formula; symmetry; system; measured; method; remark; conduction-band effective mass [m_0]
Mg6SnZnSe8 (magnesium tin zinc selenide); C2/m; (001)-plane biaxial strain: -3%; -; PBE; doubtful: the gap is so narrow that the bands may be inverted; 0.29
ideal β-cristobalite GeO2; -; -; -; PBE; -; 0.33
ZrSiC2; P3m1; -; -; PBEsol; doubtful; 0.64
In2PI; P-6m2; at a pressure of 1 GPa; -; PBE+D2; doubtful; 1.40
Li4SrSe2I2; P4/mmm; +1% [110] uniaxial strain; -; PBE; -; 0.56
anatase HfO2; I4_1/amd; (001)-plane biaxial strain: -1%; -; LDA; -; 0.60
LaYAl2O6 (lanthanum yttrium aluminum oxide); R32; at a pressure of 8 GPa; -; PBE; -; 1.23
SnO2 (tin oxide); P6_222; -; SnO2 (P42/mnm): electron mass 0.3 m_e (density-of-states); PBE; -; 0.36
AlBN2; P3m1; -; -; PBEsol; doubtful; 0.62
2H beta-GaSe; -; (0001)-plane biaxial strain: -2.4%; unstrained GaSe (hexagonal, P63/mmc): electron mass 1.6 m_e (along c); PBEsol+D3(BJ); -; 0.34
ZnSc2O4; Fd-3m; -; -; PBEsol; -; 0.43
2H-SiC; P6_3mc; +2.25% shear deformation between [1-100] and [0001]; unstrained SiC (α, P63mc): electron mass 0.6 m_e (averaged effective mass); PBE; -; 0.36
MgNiO2 (magnesium nickel oxide); R-3m; -; -; mBJ; -; 2.40
BaSrHfSnO6; F-43m; -; -; PBEsol; -; 0.35
In2O3 (indium oxide); C2/m; -; In2O3 (cubic, Ia-3): electron mass 0.3 m_e; rev-vdW-DF2; -; 0.15
BaSrHf2O6; Fm-3m; -; -; r2SCAN; -; 0.48